DFT results

CsICl₃ in I4/mmm by r²SCAN+rVV10 shifted to the HSE06 gap => theoretical absorption onset relative to the band gap 0.00 eV, E_onset (direct absorption, α = 10/μm) 2.37 eV, absorption coefficient at 589 nm from direct transitions 0.00 per μm, maximum theoretical PV efficiency for a 0.5-micrometer-thick absorber (direct absorption only) 15.0 %
NiHg₂TeO₆ in R3̄ by r²SCAN+U shifted to the HSE06 gap => theoretical absorption onset relative to the band gap 1.09 eV, E_onset (direct absorption, α = 10/μm) 3.45 eV, absorption coefficient at 589 nm from direct transitions 0.071 per μm, maximum theoretical PV efficiency for a 0.5-micrometer-thick absorber (direct absorption only) 6.1 %
ReYbO₃ in Pnma by r²SCAN shifted to the HSE06 gap => theoretical absorption onset relative to the band gap 0.04 eV, E_onset (direct absorption, α = 10/μm) 1.34 eV, absorption coefficient at 589 nm from direct transitions 67 per μm, maximum theoretical PV efficiency for a 0.5-micrometer-thick absorber (direct absorption only) 31.8 %
AuHgRbSe₂ in P2/c by r²SCAN+rVV10 shifted to the HSE06 gap => theoretical absorption onset relative to the band gap 0.63 eV, E_onset (direct absorption, α = 10/μm) 2.84 eV, absorption coefficient at 589 nm from direct transitions 0.00 per μm, maximum theoretical PV efficiency for a 0.5-micrometer-thick absorber (direct absorption only) 7.7 %